Simulation summary

## LaO(O2) in #63
r2SCAN results
elongation ratio of the Wulff shape: 1.19
flatness of the minimum-surface-energy crystal shape: 2.37
proportion of the equilibrium particle surface occupied by the dominant facet type: 47 %
Wulff-averaged surface energy: 0.56 J/m2
E_form (5 nm NP): -2.231 eV/atom
sphericity (Wulff construction): 0.78

## ThCo3 in R-3m
r2SCAN results
elongation ratio of the Wulff shape: 1
flatness of the minimum-surface-energy crystal shape: 1.22
proportion of the equilibrium particle surface occupied by the dominant facet type: 27 %
Wulff-averaged surface energy: 1.73 J/m2
E_form (5 nm NP): 0.161 eV/atom
sphericity (Wulff construction): 0.96

## Cu2HgSnTe2Se2 in #5
r²SCAN+rVV10 results
elongation ratio of the Wulff shape: 1.02
flatness of the minimum-surface-energy crystal shape: 1.11
Wulff-averaged surface energy: 0.47 J/m2
E_form (5 nm NP): -0.135 eV/atom
sphericity (Wulff construction): 0.95

## NaCa5Nb6O19 in #36
r2SCAN results
elongation ratio of the Wulff shape: 1.02
flatness of the minimum-surface-energy crystal shape: 1.83
proportion of the equilibrium particle surface occupied by the dominant facet type: 47 %
Wulff-averaged surface energy: 0.93 J/m2
E_form (5 nm NP): -2.943 eV/atom
sphericity (Wulff construction): 0.84

## La5Cu3GaSi4BrF in #166
r²SCAN+rVV10 results
elongation ratio of the Wulff shape: 1
flatness of the minimum-surface-energy crystal shape: 9.5
proportion of the equilibrium particle surface occupied by the dominant facet type: 84 %
Wulff-averaged surface energy: 0.29 J/m2
sphericity (Wulff construction): 0.45

## OsSbO4 in #15
r2SCAN results
elongation ratio of the Wulff shape: 1.13
proportion of the equilibrium particle surface occupied by the dominant facet type: 36 %
sphericity (Wulff construction): 0.88

## Hf10RuSb5 in #97
r2SCAN results
elongation ratio of the Wulff shape: 1
flatness of the minimum-surface-energy crystal shape: 1.02
proportion of the equilibrium particle surface occupied by the dominant facet type: 26 %
Wulff-averaged surface energy: 1.53 J/m2
E_form (5 nm NP): -0.313 eV/atom
sphericity (Wulff construction): 0.97

## BaBe13 in P-3
r2SCAN results
remark: with most of the surface rearranged
elongation ratio of the Wulff shape: 1
flatness of the minimum-surface-energy crystal shape: 2.13
proportion of the equilibrium particle surface occupied by the dominant facet type: 54 %
Wulff-averaged surface energy: 1.11 J/m2
relative area of the {100} form in the equilibrium morphology: 7 %

## Bi12AlO20 in I23
r²SCAN+rVV10 results
remark: with most of the surface rearranged
elongation ratio of the Wulff shape: 1
flatness of the minimum-surface-energy crystal shape: 1
proportion of the equilibrium particle surface occupied by the dominant facet type: 39 %
Wulff-averaged surface energy: 0.65 J/m2
E_form (5 nm NP): -1.384 eV/atom
sphericity (Wulff construction): 0.97

## ZnGaSnSb3 in #44
r²SCAN+rVV10 results
elongation ratio of the Wulff shape: 1.03
flatness of the minimum-surface-energy crystal shape: 1.01
proportion of the equilibrium particle surface occupied by the dominant facet type: 25 %
Wulff-averaged surface energy: 0.65 J/m2
E_form (5 nm NP): 0.060 eV/atom
sphericity (Wulff construction): 0.97

## V16N17 in #1
r2SCAN results
elongation ratio of the Wulff shape: 1.08
flatness of the minimum-surface-energy crystal shape: 1.03
proportion of the equilibrium particle surface occupied by the dominant facet type: 9 %
Wulff-averaged surface energy: 2.77 J/m2
E_form (5 nm NP): -1.070 eV/atom
sphericity (Wulff construction): 0.96

## HoIr2Si2 in #129
r2SCAN results
elongation ratio of the Wulff shape: 1
flatness of the minimum-surface-energy crystal shape: 1
proportion of the equilibrium particle surface occupied by the dominant facet type: 52 %
Wulff-averaged surface energy: 1.78 J/m2
E_form (5 nm NP): -0.922 eV/atom
sphericity (Wulff construction): 0.95

## Sc37Si30S7 in #65
r2SCAN results
elongation ratio of the Wulff shape: 1.11
flatness of the minimum-surface-energy crystal shape: 1.19
proportion of the equilibrium particle surface occupied by the dominant facet type: 58 %
Wulff-averaged surface energy: 1.09 J/m2
E_form (5 nm NP): -0.929 eV/atom
sphericity (Wulff construction): 0.83

## hexagonal dysprosia
r²SCAN+rVV10 results
elongation ratio of the Wulff shape: 1
flatness of the minimum-surface-energy crystal shape: 1.14
proportion of the equilibrium particle surface occupied by the dominant facet type: 61 %
Wulff-averaged surface energy: 1.32 J/m2
E_form (5 nm NP): -3.792 eV/atom
sphericity (Wulff construction): 0.90

## InN (indium(III) nitride)
r2SCAN results
elongation ratio of the Wulff shape: 1.23
flatness of the minimum-surface-energy crystal shape: 1
proportion of the equilibrium particle surface occupied by the dominant facet type: 37 %
Wulff-averaged surface energy: 1.61 J/m2
E_form (5 nm NP): 0.101 eV/atom
sphericity (Wulff construction): 0.93

## PbSe2 (lead diselenide) in #140
r²SCAN+rVV10 results
elongation ratio of the Wulff shape: 1
flatness of the minimum-surface-energy crystal shape: 1.2
proportion of the equilibrium particle surface occupied by the dominant facet type: 63 %
Wulff-averaged surface energy: 0.42 J/m2
E_form (5 nm NP): -0.326 eV/atom
sphericity (Wulff construction): 0.93

## Ni2GeO4 (nickel germanate) in #74
r²SCAN+U results
elongation ratio of the Wulff shape: 1.07
proportion of the equilibrium particle surface occupied by the dominant facet type: 40 %
Wulff-averaged surface energy: 1.67 J/m2
E_form (5 nm NP): -1.434 eV/atom
sphericity (Wulff construction): 0.94

## Ac2GaAlO6 in P4/mmm
r2SCAN results
elongation ratio of the Wulff shape: 1
flatness of the minimum-surface-energy crystal shape: 1.04
proportion of the equilibrium particle surface occupied by the dominant facet type: 45 %
Wulff-averaged surface energy: 1.49 J/m2
E_form (5 nm NP): -3.142 eV/atom
sphericity (Wulff construction): 0.97

## Hg3Bi4Sb2 in #2
r²SCAN+rVV10 results
elongation ratio of the Wulff shape: 1.14
flatness of the minimum-surface-energy crystal shape: 1.06
proportion of the equilibrium particle surface occupied by the dominant facet type: 18 %
Wulff-averaged surface energy: 0.46 J/m2
E_form (5 nm NP): 0.162 eV/atom
sphericity (Wulff construction): 0.94

## Ba3(O2)4 in I4/mmm
r2SCAN results
elongation ratio of the Wulff shape: 1
flatness of the minimum-surface-energy crystal shape: 1.91
proportion of the equilibrium particle surface occupied by the dominant facet type: 51 %
Wulff-averaged surface energy: 0.30 J/m2
E_form (5 nm NP): -1.611 eV/atom

## α-silver metavanadate
r²SCAN+rVV10 results
remark: with most of the surface rearranged
elongation ratio of the Wulff shape: 1.25
flatness of the minimum-surface-energy crystal shape: 1.13
proportion of the equilibrium particle surface occupied by the dominant facet type: 26 %
Wulff-averaged surface energy: 0.59 J/m2
E_form (5 nm NP): -1.794 eV/atom
sphericity (Wulff construction): 0.92

## KLaCo3Ge3 in #129
r²SCAN+rVV10 results
elongation ratio of the Wulff shape: 1
flatness of the minimum-surface-energy crystal shape: 7.86
proportion of the equilibrium particle surface occupied by the dominant facet type: 81 %
Wulff-averaged surface energy: 0.34 J/m2
E_form (5 nm NP): -0.215 eV/atom

## Cs2K2MgIn2As4 in #50
r²SCAN+rVV10 results
elongation ratio of the Wulff shape: 1.31
flatness of the minimum-surface-energy crystal shape: 1.98
proportion of the equilibrium particle surface occupied by the dominant facet type: 55 %
Wulff-averaged surface energy: 0.27 J/m2
E_form (5 nm NP): -0.570 eV/atom
sphericity (Wulff construction): 0.76

## CsRbHf4Zr4N10 in #164
r2SCAN results
elongation ratio of the Wulff shape: 1
flatness of the minimum-surface-energy crystal shape: 8.92
proportion of the equilibrium particle surface occupied by the dominant facet type: 78 %
Wulff-averaged surface energy: 0.29 J/m2
sphericity (Wulff construction): 0.44